Q: What does G0W0@ωB97X-D3(BJ)//ωB97X-D3(BJ) give for gaseous EtCpH (name: 1-ethylcyclopentadiene) (remark: not checked against measurements)?
A: The binding energy of occupied level 15 (counted from the highest, with levels of like energy grouped) is 20.5 eV, the binding energy of occupied level 16 (counted from the highest, with levels of like energy grouped) is 22.3 eV, the binding energy of occupied level 17 (counted from the highest, with levels of like energy grouped) is 24.6 eV and the binding energy of occupied level 18 (counted from the highest, with levels of like energy grouped) is 26.5 eV.

Q: What does r2SCAN on HSE06 geometries give for Fe on Ga's site next to S on N's site in wurtzite GaN (P63mc) (charge 0, spin 2, about Cs symmetry, nucleus: N with 4 Ga at 1.96 to 1.97 Å, 2.8 Å from the atom with the most spin) (remark: in a test radical the isotropic part was over 25% off the all-electron value)?
A: The isotropic ¹⁴N hyperfine coupling a is 3.83 MHz and the axial ¹⁴N hyperfine coupling b (A∥ = a + 2b) is 0.45 MHz.

Task: estimate the optB88-vdW//rev-vdW-DF2 result for *N$_{2}$H$_{4}$ → *NH$_{2}$NH + *H on Ir(111) predosed with fluorine to 7.8 atoms nm⁻² (periodic surface cell of 1.03 square nanometres) (remark: not checked against measurements).
Answer: reaction energy (each species adsorbed separately) 0.73 eV

Task: estimate the HISS result for a defect pair of a substitutional magnesium impurity at the silicon site and interstitial carbon in 4H-SiC (k-type Si site, M = 0 μB (q = +2), M = 1 μB (q = +1), metastable structure at q = +2) (remark: it has rearranged away from the named sites; the same atoms are lower as another defect).
Answer: mass-weighted displacement ΔQ between the charge states (+2/+1) 1.06 amu^½ Å and largest displacement of an atom between the charge states (+2/+1) 0.12 Å

Q: What does PBEsol on HSE06 geometries give for a defect pair of a substitutional gold atom and a substitutional selenium atom in diamond cubic Si (charge +2, spin 1/2, about Cs symmetry, nucleus: Si with 4 Si at 2.35 to 2.36 Å, 3.76 Å from the atom with the most spin, mean of 2 alike) (remark: the isotropic part lacks core polarization)?
A: The isotropic ²⁹Si hyperfine coupling a is -15.6 MHz and the axial ²⁹Si hyperfine coupling b (A∥ = a + 2b) is -4.20 MHz.

Task: estimate the DFT-PBEsol result for the band of the Si-O stretch of OH bonded to Si (the higher in wavenumber of 2 such; one mode per cell) at the reacting site after the step O-SiMe3* + SiH2(NEt2)2 → O-SiH2(NEt2)* + SiMe3(NEt2) (earlier: SiMe3(NMe2) binds at O-H and loses NMe2 as HNMe2) on OH-terminated α-cristobalite SiO$_{2}$(101) with 4.9 single Si-OH groups per nm² (slab model with a cell area of 1.6 nm²) (remark: not checked against measurements; the product may have lower forms; rough, from few k-points).
Answer: infrared intensity (per cell, summed over both in-plane directions) 61 km/mol

Task: estimate the r2SCAN+rVV10 result for the reaction Si-O + CH3OH → Si-OCH3 + H-O of one molecule with one Si-O bond in amorphous La2Si2O7 (lowest found in a search over such bonds) (remark: barely checked against measurements; a learned potential made the glass; probably about 0.2 eV too low, to judge by coupled cluster on molecules; the search is unsure in glasses with a metal; the molecule may have easier ways to react).
Answer: transition-state energy (relative to the free gas and the empty glass) -0.08 eV

Task: estimate the RPBE//rev-vdW-DF2 result for the reaction Si$_{3}$H$_{8}$* → SiH$_{3}$SiH$_{2}$* + SiH$_{3}$* on Si-terminated C54-TiSi$_{2}$(111) precovered with 1.7 C$_{6}$H$_{6}$ per nm² (periodic surface cell of 1.82 square nanometres) (remark: a pose with a barely broken bond is lower; an adsorbed state may be short-lived; it may split as it lands; the reactant is unbound in this method, so this means little).
Answer: activation barrier from the adsorbed reactant 0.85 eV

Task: estimate the PBE0-D3(BJ) on r2SCAN+rVV10 geometries result for one triplet O2 molecule in Al$_{2}$O$_{3}$ glass (at the minimum-energy site of one simulation cell, centre 2.23 Å from the closest atom of the guest-free glass, closest contact O···O = 2.41 Å) (remark: not checked against measurements; a learned potential made the glass; the search can miss sites where the gas takes an electron or reacts).
Answer: solution energy (from the free gas, negative if bound) 0.73 eV

Task: estimate the LDA on r2SCAN+rVV10 geometries result for a t-Hf$_{0.5}$Zr$_{0.5}$O$_{2}$ (001) slab in vacuum (P42/nmc, 6 cation layers) (top and bottom each with 2 extra O as peroxide per 26 Å² cell, alternating atomic layers of Hf and Zr, (hkl) in the 3.6 × 3.6 × 5.2 Å setting) (remark: not checked against measurements; it may have no barrier to the lower form; only metastable).
Answer: surface energy (mean of both faces, relative to the crystal and free O2 at 0 K) 1.60 J/m², energy relative to the bulk monoclinic (P21/c) phase and free O2 at 0 K 510.6 meV per cation and magnitude of the difference between its faces' vacuum levels 0.00 eV

Q: What does DFT (r2SCAN) give for the Ir_Cu-N_i pair in Cu (Fm$\bar{3}$m, No. 225) (108 atoms in the defect-free supercell) (remark: not checked against measurements; may not be converged with the k-mesh)?
A: The binding energy (of the most stable configuration found, positive if they attract) is 0.004 eV.

Task: estimate the HISS result for P-for-Si substitution near the HfO$_{2}$/Si(001) interface (8.5 Å into the silicon from its upper (001) interface with HfO$_{2}$ (interface 1)) (remark: one site in one model; shallow levels aren't counted).
Answer: stable charge across the gap of Si 1 e

Task: estimate the DFT-PBEsol result for a single Co adatom on Zr-substituted Al(111) (Zr in 1/4 of the top layer) (remark: not checked against measurements; the adatom is metastable, as it's lower once it enters or rearranges the surface; functionals disagree on its spin; the added element's arrangement is assumed).
Answer: hopping diffusion barrier in the easiest direction 0.479 eV

Q: What does rev-vdW-DF2 give for an ordered monolayer of the phosphonic acid C18H39O3P (R-PO(OH)2 → RPO3H* + ½ H2, R = octadecyl) on clean cobalt (0001) surface (remark: not checked against measurements; a small difference, which magnifies errors)?
A: The reaction energy per added molecule (on going from 3.17 to 3.81 per nm², negative if favourable) is -2.7 eV and the reaction energy per added molecule (on going from 3.81 to 4.76 per nm², negative if favourable) is -3.6 eV.

Q: What does G0W0@ωB97X-D3(BJ)//ωB97X-D3(BJ) give for gaseous SiMe3(CH2tBu) (name: trimethyl(neopentyl)silane)?
A: The binding energy of occupied level 1 (counted from the highest, with levels of like energy grouped) is 10.1 eV, the binding energy of occupied level 2 (counted from the highest, with levels of like energy grouped) is 10.7 eV, the binding energy of occupied level 3 (counted from the highest, with levels of like energy grouped) is 11.5 eV, the binding energy of occupied level 4 (counted from the highest, with levels of like energy grouped) is 12.0 eV, the binding energy of occupied level 5 (counted from the highest, with levels of like energy grouped) is 12.9 eV and the binding energy of occupied level 6 (counted from the highest, with levels of like energy grouped) is 13.5 eV.

Task: estimate the hybrid DFT (HSE06) result for Si on Mo's site beside a vacancy of S in free-standing monolayer 2H-MoS2 (remark: such sites, shapes and spins missed their lab check).
Answer: net spin moment (charge +1) 1 μB, distance from the Si atom to its nearest neighbour, S (charge +1) 2.19 Å, Bader charge of the Si atom (charge +1) 2.28 e, net spin moment (charge 0) 0.0 μB, distance from the Si atom to its nearest neighbour, S (charge 0) 2.22 Å and Bader charge of the Si atom (charge 0) 2.34 e

Task: estimate the HSE06 on r2SCAN geometries result for an In atom (bonded to 6 O; 3.08 Å from the defect) at an O vacancy (charge +2; the missing O was bonded to 2 In and 1 Zn; nearest metals Zn at 1.9 Å, In at 1.9 Å, In at 2.3 Å, In at 3.1 Å and In at 3.2 Å) in amorphous In-Ga-Zn oxide (In:Ga:Zn = 4:1:1) (remark: such values missed their lab check, which had only other elements; a learned potential made the glass).
Answer: quadrupole coupling C_Q of ¹¹⁵In 259 MHz

Q: What does binary-encounter-Bethe (BEB) theory on Hartree-Fock orbitals with an ωB97M-V threshold give for gaseous Ru(chd)(CO) (name: carbonyl(1,3-cyclohexadiene)ruthenium) (remark: not checked against measurements)?
A: The total electron-impact ionization cross section at 8 eV is 0.107 Å².

Q: What does HSE06+D3(BJ) give for S_O near the a-HfO$_{2}$/monolayer MoS$_{2}$ interface (a-HfO$_{2}$ side, 5.5 Å from interface 2, site with 3 Hf nearest neighbors) (remark: one site in one model; not converged with the cell's size; its depth differs with its charge; this method missed its lab check)?
A: The effective correlation energy U (charge +3) is -1.19 eV, the effective correlation energy U (charge +2) is 1.68 eV and the effective correlation energy U (charge +1) is -1.28 eV.

Task: estimate the r2SCAN+rVV10 result for an isolated Re adatom on clean β-Si$_{3}$N$_{4}$(0001) (not reacted with the substrate) (remark: this method missed its lab check; the surface is metastable, as it has a lower form).
Answer: binding energy against the free atom (positive if bound) 5.75 eV

Task: estimate the optB88-vdW//rev-vdW-DF2 result for CH$_{3}$CH$_{2}$OH* dissociation to CH$_{3}$CHOH* + H* on C$_{6}$H$_{6}$/Mo(110) with 1.7 C$_{6}$H$_{6}$ species/nm² (periodic surface cell of 1.75 square nanometres) (remark: not checked against measurements).
Answer: reaction energy (each species adsorbed separately) -0.27 eV

Task: estimate the r2SCAN+rVV10 with HSE06 band edges result for a substitutional lead impurity at the germanium site in ordered GeSe$_{0.75}$S$_{0.25}$ (P$\bar{1}$, No. 2) (chemically ordered alloy, 2i position bonded to 1 sulfur and 2 selenium atoms at 2.53 Å on average, referenced to the pure elemental phases) (remark: not checked against measurements).
Answer: formation energy with Fermi level in mid gap -0.76 eV and most stable charge with Fermi level in mid gap 0.00 e

Q: What does DFT (r2SCAN) give for an H atom (neighbours Zn at 1.75 Å (which has 3 O), Zn at 1.80 Å (3 O); nearest O at 2.70 and 2.79 Å) at an O vacancy holding one H (charge 0; as H on metal; the missing O was bonded to 1 In and 3 Zn; nearest metals Zn at 1.9 Å, Zn at 2.2 Å, Zn at 2.2 Å, In at 2.7 Å and Zn at 3.1 Å) in amorphous In-Zn oxide (In:Zn = 1:5) (remark: not checked against measurements; a learned potential made the glass; it may ionize in a larger cell; this form is never the stable one in HSE06)?
A: The isotropic ¹H hyperfine coupling is 22.9 MHz, the principal ¹H hyperfine value (smallest in size) is 21.2 MHz, the principal ¹H hyperfine value (middle in size) is 21.3 MHz and the principal ¹H hyperfine value (largest in size) is 26.2 MHz.

Task: estimate the HSE06 on r2SCAN+rVV10 geometries result for perovskite SrTiO3 with 3 Nd for Sr and 3 Al for Ti in 8 formula units (one quasi-random cell, stress-free, space group P1) (remark: not checked against measurements; 4f levels left out).
Answer: calculated band gap 3.53 eV

Q: What does LAK on r2SCAN geometries give for vanadium-doped SnO$_{2}$ (space group P42/mnm) with 4.17% of the tin substituted (1.1×10²¹ dopant atoms/cm³) (neutral dopants in a periodic supercell, undoped r2SCAN lattice parameters, without SOC) (remark: not checked against measurements)?
A: The mean energy of the third-lowest minority-spin V d level in the conduction band (above the valence band edge) is 5.15 eV, the bottom of the third-lowest minority-spin V d level in the conduction band (above the valence band edge) is 4.62 eV, the top of the third-lowest minority-spin V d level in the conduction band (above the valence band edge) is 5.73 eV, the filling of the third-lowest minority-spin V d level in the conduction band is 0.0 % and the share on V of the third-lowest minority-spin V d level in the conduction band is 42 %.

Q: What does DFT (r2SCAN) give for diffusion of the pair of substitutional S and a vacancy on Cu sites along the (211) twin boundary in θ-CuAl2 (remark: not checked against measurements; the defect's lowest form includes an antisite, and might come apart)?
A: The segregation energy from the same defect in bulk CuAl2 (negative if bound) is -0.80 eV.

Q: What does transition-state theory with Eckart tunneling on r2SCAN-D4//ωB97X-D3(BJ) give for the gas-phase MeCp protonolysis MeCpPtMe3 + HBr → Pt(CH$_{3}$)$_{3}$Br + MeCpH (MeCpH: 1-methylcyclopentadiene) (remark: the same calculation in ωB97M-V missed its lab check on rates)?
A: The log10 of the rate constant in cm³ molecule⁻¹ s⁻¹ (100 °C, high-pressure limit) is -20.8, the log10 of the rate constant in cm³ molecule⁻¹ s⁻¹ (200 °C, high-pressure limit) is -19.3, the log10 of the rate constant in cm³ molecule⁻¹ s⁻¹ (300 °C, high-pressure limit) is -18.3 and the log10 of the rate constant in cm³ molecule⁻¹ s⁻¹ (400 °C, high-pressure limit) is -17.6.

Task: estimate the r2SCAN on PBEsol geometries result for randomly placed interstitial O atoms in Mo3Al (Pm-3n) (3.1 per 100 lattice sites).
Answer: density of states at the Fermi level 0.46 states/(eV atom)

Q: What does DLPNO-CCSD(T)/CBS//B3LYP-D4 plus ωB97M-V/SMD solvation give for the aqueous cleavage of the Si-F bond of Si(SiH3)3-F (a cluster model of silicon after a halogen's etch) by water (1 further explicit water, in pure water, direct path with no adduct) (remark: this method missed its lab check)?
A: The Gibbs energy barrier at 25 °C (largest rise from the reactants or any minimum reached first) is 113.9 kJ/mol and the log10 of the Eyring rate per bond in s⁻¹ (25 °C, in pure water) is -7.2.

Task: estimate the transition-state theory on r2SCAN+rVV10 result for the reaction OH* + NH3 → NH2* + H2O (surface group's replacement) on hydroxylated bixbyite In$_{2}$O$_{3}$(111) surface with a bridging OH density of 3.4 nm⁻² (1.78 nm² simulation cell) (remark: not checked against measurements; the barrier may be largely the molecule's release from another site; the products lie above the transition state).
Answer: log10 of the rate of crossing the barrier in s⁻¹ (from the gas at 1 Torr, per free site, 300 °C) 2.2, log10 of the rate of crossing the barrier in s⁻¹ (from the gas at 1 Torr, per free site, 400 °C) 2.2, log10 of the rate constant of crossing the barrier in s⁻¹ (from the adsorbed state, 100 °C) -0.7, log10 of the rate constant of crossing the barrier in s⁻¹ (from the adsorbed state, 200 °C) 2.2, log10 of the rate constant of crossing the barrier in s⁻¹ (from the adsorbed state, 300 °C) 4.0 and log10 of the rate constant of crossing the barrier in s⁻¹ (from the adsorbed state, 400 °C) 5.3

Q: What does DD-PBE0 on HSE06 geometries give for a defect pair of an arsenic-on-gallium antisite and a substitutional beryllium impurity at the gallium site in zincblende GaAs (charge 0, spin 1/2, about Cs symmetry, nucleus: As with 3 Ga at 2.48 to 2.49 Å and 1 As at 2.52 Å, 4.13 Å from the atom with the most spin, mean of 2 alike) (remark: the isotropic part lacks core polarization)?
A: The isotropic ⁷⁵As hyperfine coupling a is 93.9 MHz and the axial ⁷⁵As hyperfine coupling b (A∥ = a + 2b) is 42.0 MHz.

Task: estimate the DFT-PBEsol result for Sn_2 cluster on Ru(0001) fully covered with H occupying the fcc hollow sites (most stable structure located, not reacted with the substrate) (remark: the same calculation in r2SCAN+rVV10 missed its lab check; includes the adatoms' reaction with the surface's H).
Answer: binding energy per atom against isolated adatoms (positive if bound) 0.06 eV and energy to detach one atom as an isolated adatom 0.12 eV